Calculated properties

| formula | symmetry | case | method | result |
|---|---|---|---|---|
| Si2GeO6 | C222 | -2.4% biaxial strain in the (001) plane | HSE06@PBE | calculated smallest direct gap 6.411 eV |
| TiW2MoS8 | Pmm2 | - | LAK | density of states within about 0.4 eV of the Fermi level 0.216 states/eV per atom |